| Crystal | Case | Theory | Remark | Energy relative to the bulk monoclinic (P21/c) phase and free H2O at 0 K [meV per cation] | Energy of the crystal that it was cut from relative to the bulk monoclinic (P21/c) phase [meV per cation] |
|---|---|---|---|---|---|
| isolated slab with 6 metal-atom layers built from bulk P42/nmc Hf0.5Zr0.5O2 in the (101) orientation | indexed with a = 3.6 Å, b = 3.6 Å, c = 5.2 Å, alternating Hf/Zr layers, coverage of 2 H2O per 45 Å² surface cell on each side | one-shot HSE06 on r2SCAN+rVV10 orbitals and geometries | not checked against measurements | 190.1 | 125.9 |
| slab model of the orthorhombic Pca21 ZrO2 (010) surface (free-standing, 6 cation layers) | polar axis ∥ c, double-sided H2O adsorption at 1 per 27 Å² per face | one-shot HSE06 on r2SCAN+rVV10 orbitals and geometries | not checked against measurements | 272.8 | 62.4 |
| slab model of the orthorhombic Pca21 HfO2 (010) surface (free-standing, 6 cation layers) | polar axis ∥ c, double-sided H2O adsorption at 3 per 26 Å² per face | PBEsol on r2SCAN+rVV10 geometries | not checked against measurements | -101.2 | 60.0 |